Compound & Symmetry & System & Method & Remark & Result \\
\hline
SrBaSbF & P4/nmm, No. 129 & - & LDA & - & conduction-band effective mass 1.22 m_0 \\
IrCdF6 & R-3, No. 148 & - & PBEsol+SOC & - & calculated E_g^dir 0.402 eV \\
SnSi7 & Pmm2 & on the lattice of GeSi7 & B1WC & - & calculated energy band gap 0.9 eV \\
Ag3AsS2Te2 & C2 & - & MACE-MPA-0 (machine-learned potential) & - & B_0 33 GPa \\
RhNaSe2 & P-3m1, No. 164 & - & r2SCAN & - & hole effective mass m_h* harmonically averaged over directions 1.491 m_0 \\
InAl3Se4 & Pm-3m, No. 221 & - & PBEsol & - & formation energy per atom -0.4 eV atom⁻¹ \\
BiAg2In & Pmmn, No. 59 & - & PBEsol & - & D(E) averaged from about 0.2 eV below to about 0.2 eV above E_F 0.361 states/eV per atom \\
Mg5Ni & P4/mmm & - & PET-OMat-S (machine-learned potential) & - & lowest zone-centre optic mode frequency (negative when imaginary) 94.87 cm⁻¹ \\
Pt9Cd2In & P-3m1 & - & PBEsol & - & longitudinal sound speed in the polycrystalline material 4.141 km s⁻¹; polycrystalline shear wave velocity 1.902 km s⁻¹; elastic Debye temperature θ_D 254.3 K \\
PbZr3O8 & I-42m, No. 121 & - & SevenNet-l3i5 (machine-learned potential) & - & formation energy per atom -2.7 eV atom⁻¹ \\
ZnLaPO & R-3m, No. 166 & - & r²SCAN+D3(BJ) & - & static relative permittivity 19 \\
Ga4InSb2P3 & Cm, No. 8 & - & LDA & doubtful: it includes the strain energy of another functional's geometry & formation energy per atom -0.2 eV atom⁻¹ \\